First-principles data

1. tetragonal K<sub>2</sub>ZrI<sub>4</sub>Br<sub>2</sub> in I4/m, No. 87: TM hole mass (harmonic mean over directions) 0.680 m_e
2. rhombohedral LiZnSeH in R-3m, No. 166: r²SCAN hole mass (harmonic mean over directions) 0.543 m_e
3. orthorhombic YInPt<sub>2</sub>O<sub>7</sub> in Imma, No. 74: HSE (remark: doubtful) hole mass (harmonic mean over directions) 1.478 m_e
4. rhombohedral H<sub>6</sub>VO<sub>3</sub>F<sub>3</sub> in R3m, No. 160, pressure: 1.5 GPa: GGA-PBEsol (remark: doubtful: the gap is so narrow that the bands may be inverted) hole mass (harmonic mean over directions) 5.476 m_e
5. rhombohedral GaScO<sub>3</sub> in R3m, No. 160: GGA-PBEsol hole mass (harmonic mean over directions) 0.650 m_e
6. Mg2GeO4 in C2/m: HSE (remark: doubtful) hole mass (harmonic mean over directions) 3.586 m_e
7. Ca2CN2H2 in P-3m1: AM05 hole mass (harmonic mean over directions) 1.423 m_e, elastic constant C11 92.40 GPa, elastic constant C12 28.87 GPa, elastic constant C13 39.14 GPa, elastic constant C33 125.1 GPa
8. orthorhombic ordered MgTe<sub>0.2</sub>Se<sub>0.8</sub> in Immm, No. 71: GGA-PBEsol hole mass (harmonic mean over directions) 0.420 m_e, shear modulus (Hill average) 41.09 GPa, Young's modulus (Hill average) 100.8 GPa, Poisson's ratio (Hill average) 0.226, longitudinal speed of sound in a polycrystal 5.139 km/s
9. monoclinic Cd<sub>3</sub>Be<sub>3</sub>SSe<sub>5</sub> in Cm, No. 8: GGA-PBEsol hole mass (harmonic mean over directions) 0.399 m_e
10. monoclinic Cd<sub>2</sub>Zn<sub>4</sub>S<sub>2</sub>TeSe<sub>3</sub> in Cm, No. 8, +2% axial strain in the [001] direction: r²SCAN hole mass (harmonic mean over directions) 0.297 m_e, energy relative to the unstrained cell 1.940 meV/atom, uniaxial stress, positive in tension 1.360 GPa
11. monoclinic C<sub>4</sub>Br<sub>2</sub>F<sub>6</sub>Te in C2/c, No. 15, pressure: 6 GPa: r²SCAN+rVV10 hole mass (harmonic mean over directions) 1.467 m_e
12. cubic NaTaO<sub>3</sub> in Pm-3m, No. 221: HISS (remark: doubtful) hole mass (harmonic mean over directions) 1.425 m_e